Crystal, Case, Theory, Remark, Lowest principal value of the elastic dipole (positive if it expands the crystal) [eV], Middle principal value of the elastic dipole (positive if it expands the crystal) [eV], Highest principal value of the elastic dipole (positive if it expands the crystal) [eV]
hexagonal close-packed Ti, point defect P_Ti, PBEsol, this method missed its lab check, -7.5, -6.9, -6.9